First-principles data

Calculations on Hg<sub>2</sub>SbPO<sub>4</sub>I<sub>2</sub> (Pm) with r2SCAN+D3(BJ) (remark: doubtful: the cell and its end members may not have kept one structure) yield an energy of mixing from HgSbO2I and HgPO2I in the P21/m structure of 20.80 meV/atom.